Ge-site Mn in scheelite zirconium germanate (25% Mn-doped) was studied in HSE, where its calculated widest gap near the Fermi level equals 3.152 eV, its calculated gap between filled and empty levels equals 3.152 eV, its net spin moment of the cell equals 3 μB and its largest spin moment on one atom equals 2.650 μB.
Within HSE, ordered chalcopyrite zinc tin phosphide is found to have a calculated widest gap near the Fermi level of 1.758 eV and a calculated gap between filled and empty levels of 1.758 eV. Experimentally, it has a band gap of 1.66 eV (chalcopyrite, at Γ).
Within GGA-PBEsol, N-site C (next to 3 Ga and 3 Sc) in Sc2GaAl2N5 (R-3m) (5% C-doped) is found to have a calculated widest gap near the Fermi level of 0.989 eV and a calculated gap between filled and empty levels of 0.000 eV.
Within GGA-PBEsol, Sn2Bi10Se9O12 (Amm2) (middle dopant–dopant configuration) is found to have a calculated widest gap near the Fermi level of 0.338 eV and a calculated gap between filled and empty levels of 0.338 eV.
Within HSE, Al5As3Sb2 (R3m) is found to have a calculated widest gap near the Fermi level of 1.331 eV and a calculated gap between filled and empty levels of 1.331 eV.
Within r²SCAN+D3(BJ), a neutral missing Sb atom in Cs2SnSb2 (C2/c) (30-atom host supercell) is found to have a calculated widest gap near the Fermi level of 0.412 eV and a calculated gap between filled and empty levels of 0.412 eV.
S-site As (next to 2 Ac, 3 Na and 1 Y) in Na2AcYS4 (P2/m) (1 in every 16 substituted) was studied in DD-r²SCANH (remark: doubtful), where its calculated widest gap near the Fermi level equals 1.559 eV.
Zn substituting for Cu in ScCuSnS3 (P21/m) (1 in 6) was studied in LDA, where its calculated widest gap near the Fermi level equals 0.877 eV and its calculated gap between filled and empty levels equals 0.000 eV.
Within HSE, a neutral missing Pb atom (site 2 of 3) in Pb5SnSe6 (P-3m1) (36-atom host supercell) (remark: doubtful: a hybrid seldom loses a moment, so this one has probably kept a false state from its start) is found to have a calculated widest gap near the Fermi level of 0.705 eV, a net spin moment of the cell of 0.000 μB and a largest spin moment on one atom of 0.000 μB.
Sc-site Zr (site 1 of 3) in ScAlN2 (P4mm) (1 in every 12 substituted) was studied in HSE (remark: doubtful), where its calculated widest gap near the Fermi level equals 1.133 eV.
Within HSE06+D3(BJ), HfSSe (P-1) is found to have a calculated widest gap near the Fermi level of 1.482 eV and a calculated gap between filled and empty levels of 1.482 eV.
Within HSE, Bi substituting for Te (site 2 of 2) in Cu2CdSnSTe3 (Cm) (1 in 12) (remark: doubtful: a missing or small moment may come from starting with too little spin, or none) is found to have a calculated widest gap near the Fermi level of 0.226 eV and a calculated gap between filled and empty levels of 0.000 eV.
Nb-site Ge in niobia (Nb2O5) (P-1) (1 in every 8 substituted) was studied in HISS, where its calculated widest gap near the Fermi level equals 4.200 eV, its calculated gap between filled and empty levels equals 4.200 eV, its net spin moment of the cell equals 1 μB and its largest spin moment on one atom equals 0.835 μB. Experiment gives undoped Nb2O5 (phase not stated) a band gap of 3.4 eV (approximate).
In-site Al in InGaBAs3 (Imm2) (1 in every 5 substituted) was studied in HSE, where its calculated widest gap near the Fermi level equals 0.898 eV and its calculated gap between filled and empty levels equals 0.898 eV.
A neutral missing O atom (site 3 of 3) in barium metavanadate (BaV2O6) (C2/m) (27-atom host supercell) was studied in GGA-PBEsol, where its calculated widest gap near the Fermi level equals 2.191 eV and its calculated gap between filled and empty levels equals 0.203 eV.
Within B1WC, a neutral missing S atom (4-fold site) in CaGaAlS4 (Cmcm) (56-atom host supercell) is found to have a calculated widest gap near the Fermi level of 2.623 eV and a calculated gap between filled and empty levels of 2.623 eV.
Te-site As in CsNaHgTe2 (C2/m) (1 in every 12 substituted) was studied in HSE, where its calculated widest gap near the Fermi level equals 1.155 eV, its calculated gap between filled and empty levels equals 1.155 eV, its net spin moment of the cell equals 1 μB and its largest spin moment on one atom equals 0.436 μB.
Al-site In in CrAlF6 (P-31c) (1 in every 6 substituted) was studied in B3LYP, where its calculated widest gap near the Fermi level equals 5.589 eV, its calculated gap between filled and empty levels equals 5.589 eV, its net spin moment of the cell equals 18 μB and its largest spin moment on one atom equals 2.546 μB.
Within mBJ, Be-site Au in β-BeH2O2 (1 in every 8 substituted) is found to have a calculated widest gap near the Fermi level of 3.189 eV and a calculated gap between filled and empty levels of 1.638 eV.
Within mTASK, MgTiO3 (P-1) is found to have a calculated widest gap near the Fermi level of 4.882 eV and a calculated gap between filled and empty levels of 4.882 eV. Measurements on MgTiO3 (R-3) find a band gap of 3.7 eV (298 K).
Within HSE, Zn-site In in Zn2MnPN4 (Fmm2) (1 in every 8 substituted) is found to have a calculated widest gap near the Fermi level of 1.551 eV and a calculated gap between filled and empty levels of 0.000 eV.
In11GaAl6As18 (P1) was studied in HSE, where its calculated widest gap near the Fermi level equals 1.073 eV and its calculated gap between filled and empty levels equals 1.073 eV.
Sc-site Pb (site 3 of 4) in Sc4GaAl2N7 (Cm) (1 in every 12 substituted) was studied in TASK, where its calculated widest gap near the Fermi level equals 1.922 eV and its calculated gap between filled and empty levels equals 0.000 eV.
S substituting for N in OsCd2C6N6 (P-31m) (1 in 18) was studied in DD-r²SCANH (remark: doubtful), where its calculated widest gap near the Fermi level equals 2.646 eV.